{"formula": "amorphous SiO2 with 4.1 OH per nm², carrying the product of O-H* + RuCp2 → O-Ru(C5H5)* + CpH", "case": "reaction Ru(C5H5)* + H2 → RuH(C5H5)* + H* (with that H on an atom that held the fragment), slab cell with a surface area of 1.45 nm²", "xc": "rev-vdW-DF2//r2SCAN+rVV10", "remark": "not checked against measurements; one patch of a glass that a learned potential made; the precursor's own reaction is doubtful; the slab has a lower form", "activation barrier (from the adsorbed state) [eV]": 0.89, "transition-state energy (relative to the separated reactants) [eV]": 0.57, "reaction energy (from the separated reactants to the adsorbed products) [eV]": 0.48}
{"formula": "Si(110) with a monolayer of H (one on each outermost Si atom)", "case": "etch step (*Si)(*SiH)2SiF + HCl(g) → (*SiH)2SiClF + *SiH (HCl breaking the Si-Si back bond), 1.25 nm² slab model", "xc": "RPBE//r2SCAN+rVV10", "remark": "r2SCAN+rVV10 missed its lab check on barriers", "activation barrier (from the adsorbed state) [eV]": 2.36, "transition-state energy (relative to the separated reactants) [eV]": 2.35, "reverse barrier [eV]": 2.53}